Computed values

[GGA-PBE] Mn₂Si₅ (space group P4/mmm, #123): magnetic moment per atom = 0.13 μB per atom
[GGA-PBEsol] vanadium dioxide (VO₂) (space group I4/mmm, #139), uniaxial [001] strain of +3%: N(E) within ~0.4 eV of EF = 0.477 states/eV per atom, spin polarization near the Fermi level = 55.10 %, maximum atom-resolved spin moment = 0.715 μ_B, E_strained − E_unstrained = 2.980 meV per atom, axial stress under uniaxial loading (tensile positive) = 1.465 GPa
[RPBE] AlGaAs2 (space group P3m1), on the lattice of AlGaP2 (remark: doubtful): orientationally averaged electronic relative permittivity εr,∞ = 10.22, long-wavelength index of refraction (isotropic average) = 3.197
[GGA-PBE] TaW2Mo3C6 (space group P3m1): N(E) within ~0.4 eV of EF = 0.290 states/eV per atom